Calculations on F₂NpO₂ (R3̄m) (+3% strain along [112̄0], no Poisson relaxation) with rVV10+SOC yield a magnetization M of 0.2 Bohr magnetons per atom.
Calculations on Cu₃Ga₂ (P3̄m1) with PET-MAD-S 1.6 (machine-learned potential) yield a ΔEf of -0.1 eV/atom.